DFT results

At the r2SCAN level, the neutral neon interstitial (Ne_i) in La-Al-Sn compound La12AlSn3 (P4/mmm) (32 atoms/cell) shows a largest displacement magnitude among host-lattice atoms of 1.089 Å. According to r2SCAN, the neutral lithium interstitial (Li_i) in GeSi11 (P31m) (36 atoms/cell) has a largest displacement magnitude among host-lattice atoms of 0.072 Å. According to r2SCAN, a neutral copper self-interstitial (Cu_i) in Cu4MnSe4 (copper manganese selenide) (I-42m) (36 atoms/cell) has a largest displacement magnitude among host-lattice atoms of 0.189 Å. According to r2SCAN, a neutral Cu interstitial in Cu6SnO8 (Fm-3m) (30-atom cell) has a largest displacement magnitude among host-lattice atoms of 0.065 Å. At the r2SCAN level, a neutral Au-on-Ag antisite in Au6Ag2Ge (Cmmm) (27-atom cell) (remark: doubtful: the cells may differ in a second way, such as a distortion that only some of them made, so their differences needn't come from the stated change) shows a largest displacement magnitude among host-lattice atoms of 0.292 Å. At the r2SCAN level, a neutral cesium self-interstitial (Cs_i) in CsRbHCl (R3m) (28 atoms/cell) shows a largest displacement magnitude among host-lattice atoms of 2.035 Å. According to r2SCAN, a neutral niobium self-interstitial (Nb_i) in TaNbC2 (tantalum niobium carbide) (P-6m2) (32 atoms/cell) has a largest displacement magnitude among host-lattice atoms of 0.163 Å. At the r2SCAN level, a neutral silicon self-interstitial (Si_i) in SrRh6Ge3Si (P-6m2) (33 atoms/cell) shows a largest displacement magnitude among host-lattice atoms of 0.438 Å. According to r2SCAN, a neutral P vacancy in LaPdGeP (P4/nmm) (32-atom cell) has a largest displacement magnitude among host-lattice atoms of 0.326 Å. According to PBEsol, a neutral vacant oxygen site (VO) (site 2 of 3) in CaMoSiO5 (C2/c) (32 atoms/cell) has a largest displacement magnitude among host-lattice atoms of 0.295 Å. At the r2SCAN level, a neutral Rh vacancy in TiRh2Al (I4/mmm) (32-atom cell) shows a largest displacement magnitude among host-lattice atoms of 0.093 Å. At the PBEsol level, the neutral hydrogen interstitial (H_i) in Ca2MnGe2 (calcium manganese germanide) (C2/m) (30 atoms/cell) shows a largest displacement magnitude among host-lattice atoms of 0.124 Å. According to r2SCAN, the neutral nitrogen interstitial (N_i) in fcc Rh (27 atoms/cell) has a largest displacement magnitude among host-lattice atoms of 0.101 Å. At the r2SCAN level, a neutral Sc interstitial in ScAg8 (I4/mmm) (27-atom cell) shows a largest displacement magnitude among host-lattice atoms of 2.883 Å. At the r2SCAN level, a neutral H interstitial in Zr2TiPdNi3As4 (P1) (33-atom cell) shows a largest displacement magnitude among host-lattice atoms of 0.205 Å. According to r2SCAN, a neutral Cu interstitial in ZnSnO3 (R32) (40-atom cell) has a largest displacement magnitude among host-lattice atoms of 0.719 Å. According to r2SCAN, a neutral H interstitial in Ba2TiNbO6 (Fm-3m) (30-atom cell) has a largest displacement magnitude among host-lattice atoms of 0.203 Å. At the r2SCAN level, the neutral xenon interstitial (Xe_i) in Hf-Ir-Ga compound Hf5IrGa2 (Fmmm) (32 atoms/cell) shows a largest displacement magnitude among host-lattice atoms of 0.665 Å. At the PBEsol level, a neutral Sn interstitial in Ba2RuSnO6 (Fm-3m) (30-atom cell) shows a largest displacement magnitude among host-lattice atoms of 1.429 Å. According to r2SCAN, a neutral B interstitial in Hf5In3 (Cmmm) (32-atom cell) has a largest displacement magnitude among host-lattice atoms of 0.125 Å. At the r2SCAN level, the neutral hydrogen interstitial (H_i) in Pd-Ag-Cu compound Pd4Ag2Cu3 (C2/m) (36 atoms/cell) shows a largest displacement magnitude among host-lattice atoms of 0.096 Å. At the r2SCAN level, a neutral arsenic antisite on the platinum site (AsPt) (next to 1 As) in Ba2Pt8As (barium platinum arsenide) (Cm) (33 atoms/cell) shows a largest displacement magnitude among host-lattice atoms of 0.187 Å. According to r2SCAN, the neutral boron interstitial (B_i) in Zr6N2O (Pnnm) (36 atoms/cell) has a largest displacement magnitude among host-lattice atoms of 0.153 Å. At the PBEsol level, a neutral antimony self-interstitial (Sb_i) in In3AsSb2 (Cm) (24 atoms/cell) shows a largest displacement magnitude among host-lattice atoms of 1.504 Å.